With r2SCAN+rVV10, we obtain for tetragonal SnZnTl2Se4 (space group I-42m, no. 121) a CBM effective mass of 0.43 m_e.

With r2SCAN+rVV10, we obtain for triclinic C24H23BrO3 (space group P1, no. 1) a CBM effective mass of 10.00 m_e.

With r2SCAN+rVV10, we obtain for KNa2Mg2H7 (space group I4/mmm) a CBM effective mass of 0.49 m_e.

Calculations on Na3LaPu2Te6 (space group C2/m) with r2SCAN+rVV10 yield a CBM effective mass of 12.00 m_e.

With r2SCAN+rVV10, we obtain for sanguite (KCuCl3) (space group P21/c) a CBM effective mass of 7.10 m_e.

With r2SCAN+rVV10, we obtain for monoclinic C6H18I2N2 (space group P21/c, no. 14) a CBM effective mass of 0.93 m_e.

With r2SCAN+rVV10, we obtain for rhombohedral InTlICl (space group R3m, no. 160) a CBM effective mass of 0.63 m_e.

With r2SCAN meta-GGA, we obtain for orthorhombic CoSbS (space group Pca21, no. 29) a CBM effective mass of 1.90 m_e.

Calculations on Ca3MgU2N6 (space group C2/m) with r2SCAN meta-GGA yield a CBM effective mass of 1.30 m_e.

With r2SCAN+rVV10, we obtain for rhombohedral RuTlO3 (space group R-3, no. 148) a CBM effective mass of 5.50 m_e.

Calculations on monoclinic CrK3S3 (space group C2/m, no. 12) with r2SCAN+rVV10 yield a CBM effective mass of 7.00 m_e.

Calculations on rhombohedral InBi3S6 (space group R3m, no. 160) with r2SCAN+rVV10 yield a CBM effective mass of 0.26 m_e.

Calculations on tetragonal CdTl2I2Cl2 (space group I4/mmm, no. 139) with r2SCAN+rVV10 yield a CBM effective mass of 0.34 m_e.

Calculations on orthorhombic PdK3HS2O6Cl2 (space group Cmc21, no. 36) with r2SCAN meta-GGA yield a CBM effective mass of 1.70 m_e.

With r2SCAN meta-GGA, we obtain for K2Mg2PoO6 (space group C2/m) a CBM effective mass of 0.76 m_e.

Calculations on trigonal Tl2Rb3Br9 (space group P-3m1, no. 164) with r2SCAN+rVV10 yield a CBM effective mass of 0.17 m_e.

Calculations on β-VO5P (space group Pnma, no. 62) with r2SCAN meta-GGA yield a CBM effective mass of 5.80 m_e.

With r2SCAN+U, we obtain for monoclinic NiCs2AtO6 (space group C2/m, no. 12) a CBM effective mass of 13.00 m_e.

With r2SCAN+U, we obtain for monoclinic VBa2OF6 (space group Cc, no. 9) a CBM effective mass of 3.40 m_e.

With r2SCAN+U, we obtain for Cr3B7O13I (space group F-43c) a CBM effective mass of 29.00 m_e.

With r2SCAN+U, we obtain for rhombohedral MnRb4F6 (space group R-3c, no. 167) a CBM effective mass of 0.52 m_e.

Calculations on trigonal MnMgTeO6 (space group P312, no. 149) with r2SCAN+U yield a CBM effective mass of 2.70 m_e.

Calculations on monoclinic ScCuS2 (space group P2/m, no. 10) with r2SCAN meta-GGA yield a CBM effective mass of 0.54 m_e.

Calculations on monoclinic PtPdCl6 (space group C2/m, no. 12) with r2SCAN+rVV10 yield a CBM effective mass of 1.80 m_e.